Compound, Space group, Functional, Result
Cs2TlScCl6, "Fm-3m, no. 225", r2SCAN, mass density 3.57 g/cm³; energy above the convex hull of competing phases 9 meV atom⁻¹; crystal binding energy relative to isolated atoms 3.71 eV atom⁻¹
CoSn-type PtTl, -, r²SCAN+rVV10, mass density 15.42 g/cm³; crystal binding energy relative to isolated atoms 4.39 eV atom⁻¹; density of states at the Fermi energy 0.262 per eV per atom